DFT results

Task: estimate the rev-vdW-DF2 result for an ordered monolayer of the thiol C11H24S (R-SH → RS* + ½ H2, R = undecyl) on bare (111)-oriented copper surface (remark: not checked against measurements; without the metal adatoms that real thiolates bind; a small difference, which magnifies errors).
Answer: ΔE per added molecule (3.64 → 4.55 molecules/nm², ΔE < 0 favorable) -1.8 eV and ΔE per added molecule (4.55 → 5.21 molecules/nm², ΔE < 0 favorable) -2.0 eV

Task: estimate the r²SCAN result for Cl segregated at the Σ5 (310)[001] symmetric tilt grain boundary in bcc Mo (solute concentration at the boundary of 1 atom/0.78 nm²) (remark: only its sign was checked against measurements).
Answer: ΔW_sep per solute atom (Rice-Wang), as-cleaved solute site, negative for embrittlement -4.51 eV and W_sep(segregated) − W_sep(clean), as-cleaved solute position -0.92 J/m2

Q: What does HSE06 give for Ge on Al's site in zinc-blende AlP (F-43m) (charge +1)?
A: The on-site IFC of Ge (isotropic) is 13.7 eV/Å².

Q: What does r²SCAN give for a Ga atom (bonded to 4 O; 3.85 Å from the defect) at interstitial H (charge +1; as a hydroxyl; nearest metals In at 2.6 Å, Ga at 2.6 Å, In at 2.8 Å, In at 3.1 Å and In at 3.1 Å) in amorphous In-Ga-Zn oxide (In:Ga:Zn = 3:2:1) (remark: such values missed their lab check; a learned potential made the glass; includes a lasting rearrangement of the glass)?
A: The C_Q (e²qQ/h) of ⁷¹Ga is 31.8 MHz and the η (EFG) is 0.44.